{"compound": "wurtzite GaN with 12.5% Zn and 12.5% Hf on the cation sublattice", "system": "0 GPa, Ga36Zn6Hf6N48 quasirandom supercell, single configuration, one polar domain", "method": "r2SCAN+rVV10", "clamped-ion piezoelectric constant e33 [C/m²]": -0.89, "internal-strain part of the piezoelectric constant e33 [C/m²]": 2.36, "clamped-ion elastic constant C33 [GPa]": 416}
{"compound": "Hf0.5Zr0.5O2:La (Pca2₁, 6.25% cation-site substitution, 1.56% of O sites vacant for charge balance)", "system": "(111) thin film under 0% epitaxial strain, equal biaxial, one Hf15Zr15La2O63 SQS supercell, single-domain, Cartesian 1 along the longest lattice vector of the polar cell, 3 along +P with fluorite as the zero of polarization", "method": "r2SCAN+rVV10", "clamped-ion piezoelectric constant e33 [C/m²]": 0.60, "internal-strain part of the piezoelectric constant e33 [C/m²]": -2.08, "clamped-ion elastic constant C33 [GPa]": 421}
{"compound": "wurtzite Al0.67Sc0.33N with 4.17% Be on the cation sublattice and 4.17% O on the anion sublattice", "system": "0 GPa, Al30Sc16Be2N46O2 quasirandom supercell, single configuration, one polar domain", "method": "r2SCAN+rVV10", "clamped-ion piezoelectric constant e33 [C/m²]": -0.50, "internal-strain part of the piezoelectric constant e33 [C/m²]": 3.11, "clamped-ion elastic constant C33 [GPa]": 361}
{"compound": "wurtzite AlN with 8.33% Ca and 8.33% Hf on the cation sublattice", "system": "(0001) film, -1% biaxial strain, one Al40Ca4Hf4N48 SQS, single-domain", "method": "r2SCAN+rVV10", "clamped-ion piezoelectric constant e33 [C/m²]": -0.52, "internal-strain part of the piezoelectric constant e33 [C/m²]": 2.01, "clamped-ion elastic constant C33 [GPa]": 436}
{"compound": "wurtzite GaN with La on 33.3% of the cation sites", "system": "(0001) film at -1% biaxial strain, one quasi-random Ga32La16N48 cell, single domain", "method": "r2SCAN+rVV10", "clamped-ion piezoelectric constant e33 [C/m²]": -1.05, "internal-strain part of the piezoelectric constant e33 [C/m²]": 1.71, "clamped-ion elastic constant C33 [GPa]": 315}
{"compound": "Hf0.5Zr0.5O2:Sr (Pca2₁, 3.12% cation-site substitution, 1.56% of O sites vacant for charge balance)", "system": "(001) thin film under +1% epitaxial strain, equal biaxial, one Zr16Hf15SrO63 SQS supercell, single-domain, Cartesian 1 along the longest lattice vector of the polar cell, 3 along +P with fluorite as the zero of polarization", "method": "r2SCAN+rVV10", "clamped-ion piezoelectric constant e33 [C/m²]": 0.57, "internal-strain part of the piezoelectric constant e33 [C/m²]": -2.34, "clamped-ion elastic constant C33 [GPa]": 417}
{"compound": "ZrO2:Mn (Pca2₁, 6.25% cation-site substitution, 3.12% of O sites vacant for charge balance)", "system": "σ = 0, Zr30Mn2O62 SQS (one configuration), monodomain, direction 1 = longest axis, direction 3 = +P defined from the fluorite structure", "method": "r2SCAN+rVV10", "clamped-ion piezoelectric constant e33 [C/m²]": 0.58, "internal-strain part of the piezoelectric constant e33 [C/m²]": -1.88, "clamped-ion elastic constant C33 [GPa]": 406}
{"compound": "HfO2:Er (Pca2₁, 6.25% cation-site substitution, 1.56% of O sites vacant for charge balance)", "system": "(111) thin film under -2% epitaxial strain, equal biaxial, one Hf30Er2O63 SQS supercell, single-domain, Cartesian 1 along the longest lattice vector of the polar cell, 3 along +P with fluorite as the zero of polarization", "method": "r2SCAN+rVV10", "clamped-ion piezoelectric constant e33 [C/m²]": 0.59, "internal-strain part of the piezoelectric constant e33 [C/m²]": -2.22, "clamped-ion elastic constant C33 [GPa]": 468}
{"compound": "hexagonal wurtzite AlN having Ca on 18.8% of its cation sites and compensating vacancies on 6.25% of its N sites", "system": "0 GPa, Al39Ca9N45 quasirandom supercell, single configuration, one polar domain", "method": "r2SCAN+rVV10", "clamped-ion piezoelectric constant e33 [C/m²]": -0.26, "internal-strain part of the piezoelectric constant e33 [C/m²]": 1.53, "clamped-ion elastic constant C33 [GPa]": 363}
{"compound": "wurtzite ZnO with Mg on 66.7% of the cation sites", "system": "(0001) film at -1% biaxial strain, one quasi-random Mg32Zn16O48 cell, single domain", "method": "r2SCAN+rVV10", "clamped-ion piezoelectric constant e33 [C/m²]": -0.32, "internal-strain part of the piezoelectric constant e33 [C/m²]": 1.78, "clamped-ion elastic constant C33 [GPa]": 287}
{"compound": "noncentrosymmetric orthorhombic Pca2₁ polymorph of ZrO2", "system": "(111) film, equibiaxial strain +3%, single domain, long axis labelled 1, polarization axis labelled 3 with its sense taken from the fluorite parent", "method": "r2SCAN+rVV10", "clamped-ion piezoelectric constant e33 [C/m²]": 0.62, "internal-strain part of the piezoelectric constant e33 [C/m²]": -2.66, "clamped-ion elastic constant C33 [GPa]": 409}
{"compound": "ZrO2:La (Pca2₁, 6.25% cation-site substitution, 1.56% of O sites vacant for charge balance)", "system": "(111) thin film under -1% epitaxial strain, equal biaxial, one Zr30La2O63 SQS supercell, single-domain, Cartesian 1 along the longest lattice vector of the polar cell, 3 along +P with fluorite as the zero of polarization", "method": "r2SCAN+rVV10", "clamped-ion piezoelectric constant e33 [C/m²]": 0.62, "internal-strain part of the piezoelectric constant e33 [C/m²]": -2.46, "clamped-ion elastic constant C33 [GPa]": 418}